Simulation summary

Crystal; Symmetry; Theory; Remark; Result
CaGeO3 garnet; -; r²SCAN + SOC; -; "spin-splitting energy ΔE (VB) 0.00 meV; spin-splitting coefficient α_VB 0.00 eV Å; conduction-band spin splitting 0.00 meV; conduction-band spin-splitting coefficient α 0.00 eV Å"
cubic BaGe2S5; Fd-3m, no. 227; r²SCAN+rVV10; -; "zz component of the Ba electric-field-gradient tensor in its principal axis system -13.7 ×10²¹ V/m²; asymmetry parameter η of the Ba EFG tensor 0.00; modulus of the barium nuclear quadrupole coupling e²Qq/h 78.0 MHz; highest Ba NQR frequency 39.0 MHz; zz component of the Ge electric-field-gradient tensor in its principal axis system -5.07 ×10²¹ V/m²; asymmetry parameter η of the Ge EFG tensor 0.00"
triclinic C17H13N3O6; P-1, no. 2; r²SCAN+rVV10; -; "mean Bader atomic volume of carbon 9.9 Å^3; mean Bader atomic volume of hydrogen 6.4 Å^3; mean Bader atomic volume of oxygen 16.7 Å^3; mean Bader atomic volume of nitrogen 7.0 Å^3"
tetragonal Sr2Mg4Au3Zn; P-4m2, no. 115; r2SCAN meta-GGA; -; "CIELAB lightness L* 90; a* -1; yellowness (b*) 1; CIE 1976 a,b chroma 1"
cubic YCu4Zn; F-43m, no. 216; r2SCAN meta-GGA; -; "mean Bader atomic volume of yttrium 14.2 Å^3; mean Bader atomic volume of copper 14.2 Å^3; mean Bader atomic volume of zinc 16.1 Å^3"
orthorhombic Ba2NiCoN2; Pmmm, no. 47; r2SCAN meta-GGA; -; "minimum Ni–N interatomic distance 1.80 Å; minimum Co–N interatomic distance 1.82 Å; minimum Ba–N interatomic distance 2.80 Å"
triclinic C12H17BrO2; P-1, no. 2; HSE06 hybrid DFT; -; computed bandgap 4.43 eV
monoclinic Au2Zn8Sn; C2/m, no. 12; r2SCAN meta-GGA; -; average volume per atom 17.0 Å³ per atom
orthorhombic NaCuUSe3; Cmcm, no. 63; r2SCAN meta-GGA; -; magnetic moment per atom 0.33 μB/atom
rhombohedral Pb2SbI; R-3m, no. 166; r²SCAN+rVV10 shifted to the HSE06 gap; -; "refractive index in the long-wavelength limit 4.66; optical dielectric constant 21.7; real part of the complex refractive index at 589 nm 5.36; zero-frequency electronic birefringence Δn(0) 0.835; birefringence (λ = 589 nm) 0.365; direct absorption onset at α = 1 μm⁻¹ 0.62 eV"
orthorhombic Ba3Al2F12; Pnnm, no. 58; r2SCAN meta-GGA; -; "average Bader charge of Ba 1.75 e; average Bader charge of Al 2.64 e; average Bader charge of F -0.88 e"
orthorhombic In2W3O12; -; r2SCAN meta-GGA; -; "n(O 2p) per atom summed over filled states 4.9; VBM-referenced center of mass of the occupied O 2p partial DOS -1.74 eV"
tetragonal ordered In0.5Ga0.5Bi; I-42d, no. 122; r²SCAN+rVV10; -; average volume per atom 34.5 Å³ per atom
tetragonal MgCu5Zn2; P4/mmm, no. 123; r2SCAN meta-GGA; metallic, and in good metals electrons carry most of the heat; "ratio of bulk to shear moduli (K/G) 3.71; speed of sound (longitudinal) 4.58 km s⁻¹; transverse sound velocity 2.04 km s⁻¹; mean acoustic wave velocity 2.30 km s⁻¹; Debye temperature 293 K; lower limit of lattice thermal conductivity 0.88 W/(m K)"
tetragonal Hg2NbBr5; I4mm, no. 107; r²SCAN+rVV10; -; resistivity–mean free path product along the worst axis 101 ×10⁻¹⁶ Ω m²
rhombohedral Sc5C; R-3m, no. 166; r2SCAN meta-GGA; -; bulk modulus B 68 GPa